Simulation summary

With SCAN, we obtain for a sheet of Sn2Ge2Se3S5 (remark: doubtful: it includes the strain energy of another functional's geometry) a ΔE_mix vs. isostructural 2D SnGeSe4 and 2D SnGeS4 of -1.212 meV atom⁻¹.
With PET-OMat-S (machine-learned potential), we obtain for an ultrathin sheet of ordered Sn0.5Ge0.5Se1.5S0.5 a ΔE_mix vs. isostructural 2D SnGeSe4 and 2D SnGeS4 of 1.402 meV atom⁻¹.